Simulation summary

Crystal  Space group  Method  Result  observed
ZrI2  P63/mmc  HSE06+D3  computed smallest valence-to-conduction band separation at the same k-point 1.42 eV; computed electronic band gap E$_{g}$ with SOC included 0.68 eV; theoretical density 6.74 g/cm^3; energy above the convex hull of competing phases -84 meV per atom  ZrI2 (α (β-MoTe2 type), P21/m): band gap = 0.1 eV (approximate, electrical)
MgS$_{5}$  P4$_{2}$, #77  HSE  computed smallest valence-to-conduction band separation at the same k-point 3.20 eV; theoretical density 1.16 g/cm^3; energy above the convex hull of competing phases 152 meV per atom  -